Computed values

According to ωB97M-V//r²SCAN+rVV10, the reaction O-H* + PH2(tBu) → O-PH(tBu)* + H2 (PH2(tBu) = (tert-butyl)phosphine) on a-Si2N2O surface with 1.7 NH2 nm⁻², 3.4 OH nm⁻² and 3.4 NH nm⁻² (1.18 nm² of surface per supercell) (remark: not checked against measurements; its edge-sharing tetrahedra may be unusually reactive; one patch of a glass that a learned potential made; the gaseous product is hardly bound there; the slab has a lower form) has a reaction energy from the separated reactants to the adsorbed products of -0.14 eV.

At the optB88-vdW//r²SCAN+rVV10 level, the reaction MoO2Cl2 → MoO2Cl* + Cl* at a full inhibitor layer of HCOOH (bound by HCOOH → CHO2* + ½ H2; 5.6 per nm²), less one molecule per cell, on clean TiN(100) (1.78 nm² of surface per supercell) (remark: not checked against measurements) shows a reaction energy from the separated reactants to the adsorbed products of -1.96 eV.

According to r²SCAN+rVV10//rev-vdW-DF2, the reaction cyclo[C(CH2CH3)(O)CHCHCHCH]* → CH3CH2C(O)CHCHCHCH* on Rh(111) (remark: not checked against measurements; the slab's lower magnetic state isn't used) has a ΔE_rxn (species adsorbed separately) of -0.58 eV.

At the r²SCAN+rVV10//rev-vdW-DF2 level, BH2N(CH3)2* → N(CH3)2* + BH2* on W(110) (remark: not checked against measurements) shows a ΔE_rxn (species adsorbed separately) of 0.26 eV.